Computed values

| Compound | Case | Theory | Remark | Initial-state chemical shift of the O 1s binding energy from its mean in the defect-free film [eV] | Initial-state ΔBE(O 1s) vs. the same atom without the defect [eV] |
|---|---|---|---|---|---|
| InGaZnO4 in the amorphous state | O atom (neighbours Zn at 1.98 Å (which has 4 O), In at 2.19 Å (6 O), In at 2.23 Å (5 O), In at 2.24 Å (6 O); 2.63 Å from the defect) at an O vacancy holding one H (charge +1; as H on metal; the missing O was bonded to 2 In and 2 Zn; nearest metals Zn at 1.9 Å, In at 2.0 Å, In at 2.4 Å, Zn at 2.5 Å and Zn at 3.8 Å) | r2SCAN meta-GGA | not checked against measurements; a learned potential made the glass; without the cell's charged background, about 0.2 eV higher per unit of positive charge; with the core hole its sign may differ | 0.14 | 0.41 |